{"formula": "Na2Mn2O3", "sg": "P43212", "xc": "PBE+U", "total magnetic moment per atom [μ_B/atom]": 0.0}
{"formula": "AgCrSeTe", "sg": "No. 160", "xc": "DFT (PBE)", "total magnetic moment per atom [μ_B/atom]": 0.8}
{"formula": "CuNi₃", "sg": "No. 221", "xc": "DFT-LDA", "remark": "doubtful", "total magnetic moment per atom [μ_B/atom]": 0.3}
{"formula": "MnFeCo₆", "sg": "No. 123", "xc": "optB86b-vdW", "total magnetic moment per atom [μ_B/atom]": 1.3}
{"formula": "Rb₃CoF₆", "sg": "No. 139", "xc": "DFT (PBEsol)", "total magnetic moment per atom [μ_B/atom]": 0.4}
{"formula": "Li₄Ru₃NiO₈", "sg": "No. 166", "xc": "r2SCAN meta-GGA", "total magnetic moment per atom [μ_B/atom]": 0.4}
{"formula": "NaCrZn3Si", "sg": "C2/m", "xc": "DFT (PBE)", "total magnetic moment per atom [μ_B/atom]": 0.0}
{"formula": "Ni₃Cu₄", "sg": "No. 139", "case": "at 16 GPa", "xc": "WC", "total magnetic moment per atom [μ_B/atom]": 0.1}
{"formula": "BaMn3Cr4O12", "sg": "Im-3", "xc": "PBE+U", "total magnetic moment per atom [μ_B/atom]": 1.1}
{"formula": "Pb₅HfCr₄O₁₅", "sg": "No. 35", "xc": "r2SCAN meta-GGA", "total magnetic moment per atom [μ_B/atom]": 0.0}
{"formula": "VS2", "case": "sheet, on the lattice of VSe2", "xc": "DFT (PBE)", "total magnetic moment per atom [μ_B/atom]": 0.3}
{"formula": "MnFePt", "sg": "No. 42", "case": "-1.5% uniaxial strain along [001]", "xc": "DFT (PBE)", "total magnetic moment per atom [μ_B/atom]": 0.0}
{"formula": "LiScMn₂O₄", "sg": "No. 123", "xc": "optB88-vdW", "remark": "not the ground state", "total magnetic moment per atom [μ_B/atom]": 0.8}
{"formula": "Na₂CoVF₇", "sg": "No. 12", "xc": "r2SCAN meta-GGA", "total magnetic moment per atom [μ_B/atom]": 0.3}
{"formula": "K3PdMnO4", "sg": "Cmcm", "xc": "r2SCAN meta-GGA", "total magnetic moment per atom [μ_B/atom]": 0.0}
{"formula": "Ir3Co7", "sg": "P3m1", "case": "at 5 GPa", "xc": "DFT (PBEsol)", "remark": "doubtful: the cell isn't fully relaxed", "total magnetic moment per atom [μ_B/atom]": 0.8}
{"formula": "TiMo₃Co₈", "sg": "No. 115", "xc": "DFT (PBE)", "total magnetic moment per atom [μ_B/atom]": 0.3}
{"formula": "RuPtMn2", "sg": "F-43m", "case": "on the lattice of FePtMn2", "xc": "DFT (PBEsol)", "remark": "doubtful", "total magnetic moment per atom [μ_B/atom]": 1.0}
{"formula": "Ba2FeTaO6", "sg": "P4/mmm", "case": "-2% biaxial strain in the (001) plane", "xc": "vdW-DF-cx", "remark": "not the ground state", "total magnetic moment per atom [μ_B/atom]": 0.4}
{"formula": "rhombohedral Cr2S3", "sg": "R-3", "xc": "DFT (PBEsol)", "total magnetic moment per atom [μ_B/atom]": 0.0}
{"formula": "ZrCrN₂", "sg": "No. 164", "case": "on the lattice of ZrMoN2", "xc": "DFT (PBEsol)", "total magnetic moment per atom [μ_B/atom]": 0.5}
{"formula": "MnCuCd2", "sg": "P4/mmm", "case": "-1.2% biaxial strain in the (001) plane", "xc": "DFT-LDA", "total magnetic moment per atom [μ_B/atom]": 1.0}
{"formula": "HfVSSe₃", "sg": "No. 156", "xc": "HSE06 hybrid DFT", "total magnetic moment per atom [μ_B/atom]": 0.2}
{"formula": "CoPdNi₂", "sg": "No. 139", "xc": "DFT (PBE)", "total magnetic moment per atom [μ_B/atom]": 0.9}